When Cu2Mg(PO4)2 (space group P21/c) (temperature: 300) is calculated with Boltzmann equation in r²SCAN+U, the r2SCAN+U BTE mode-averaged phonon linewidth normalized by frequency at 300 K is 3.52 % and the κ_C/(κ_P + κ_C) at T = 300 K (r2SCAN+U phonon BTE) is 18.19 %.